Simulation summary

## NaBa₂RuO₆, (110) film, thickness: approx. 12 Å
PBEsol results
calculated bandgap: 0.0 eV

## BaCdBiF, (100) film, roughly 9 angstroms thick, using the ordered phase's crystallographic axes, outermost bismuth atoms replaced by arsenic
HSE06 results
calculated bandgap: 1.0 eV

## Hf₂Ti₂N (Cmmm, orthorhombic)
N12-SX results
calculated bandgap: 0.0 eV

## Au₂Zn₂Al, (010) film, roughly 14 angstroms thick, using the ordered phase's crystallographic axes, outermost gold atoms replaced by copper
PBEsol results
calculated bandgap: 0.0 eV

## Ti2Se3 (P21/m), (010) surface, 5.3 Å film
r2SCAN results
remark: doubtful: the gap is so narrow that the bands may be crossed or inverted
calculated bandgap: 0.1 eV

## ZnInGeAs₃ (Cm, monoclinic)
r2SCAN results
calculated bandgap: 0.0 eV

## Mg₆Si₂N (Fm-3m, cubic)
PBEsol results
calculated bandgap: 0.0 eV

## BeZnSe₂ (Pmc2₁, orthorhombic)
PBEsol results
calculated bandgap: 2.3 eV

## Al₂Ga₃P₅ (Imm2, orthorhombic)
HSE06 results
calculated bandgap: 2.2 eV

## CaAgGe2, (010) film, about 8 Å thick (on the ordered crystal's own axes), with Au for the outermost Ag
HSE06 results
calculated bandgap: 0.0 eV

## UHg₂ (P6/mmm, hexagonal), (10-11)-oriented surface, slab thickness = 9.8 Å
PBEsol+SOC results
calculated bandgap: 0.0 eV

## RuRh8 (I4/mmm), (100) surface, 4.0 Å film
HSE06 results
calculated bandgap: 0.0 eV

## RuCu8 (I4/mmm)
r2SCAN results
calculated bandgap: 0.0 eV

## CsBr₂ (I4/mmm, tetragonal), (110)-oriented surface, slab thickness = 3.4 Å
HISS+SOC results
calculated bandgap: 3.8 eV

## MgLaCuAsP (Cm, monoclinic)
PBE0 results
calculated bandgap: 1.7 eV

## NaSbS₂ (sodium antimony disulfide), (001) film, around 11 angstroms thick, outermost sodium swapped out for thallium
r2SCAN results
calculated bandgap: 0.4 eV